Computed values

Formula & Symmetry & Case & Functional & Remark & Volume [Å³ per atom] \\
\hline
orthorhombic TaV intermetallic & Cmmm & 3 + 3 superlattice & PET-MAD-S 1.6 (machine-learned potential) & - & 15.9 \\
In3GaAs2P2 & R3m & 1 + 1 superlattice & PBEsol & - & 25.4 \\
SnGeSi6 & P3m1 & 1 + 1 superlattice & MACE-MPA-0 (machine-learned potential) & - & 22.6 \\
orthorhombic TaVNbCN$_{2}$ & Amm2 & 1 + 1 superlattice & PBEsol & - & 10.6 \\
monoclinic ordered Sn$_{0.5}$Ge$_{0.5}$S & Cm & - & PBE & - & 23.1 \\
rhombohedral vanadium titanium carbide (VTiC$_{2}$) & R$\bar{3}$m & - & SevenNet-l3i5 (machine-learned potential) & - & 9.6 \\
rhombohedral Hf$_{3}$Zr$_{3}$AlSn intermetallic & R3 & 1 + 1 superlattice & PBEsol & - & 20.8 \\
Hg4TeSSe2 & P3m1 & m/n superlattice, m = 2, n = 2 & PBE & - & 31.6 \\
orthorhombic tantalum tungsten molybdenum arsenide (TaWMo$_{2}$As$_{4}$) & Pmm2 & - & SevenNet-l3i5 (machine-learned potential) & - & 16.8 \\
tetragonal cobalt nickel germanide (CoNiGe$_{4}$) & P4/mmm & - & PET-OMat-S (machine-learned potential) & - & 15.2 \\
monoclinic scandium gallium aluminum oxide (ScGaAl$_{2}$O$_{6}$) & Cm & 2 + 2 superlattice & MACE-MPA-0 (machine-learned potential) & doubtful: it relaxed to a cell whose proportions differ from the given one's by over 8% & 10.8 \\
Al2SbAs & P-4m2 & 1 + 1 superlattice & PET-MAD-S 1.6 (machine-learned potential) & - & 26.1 \\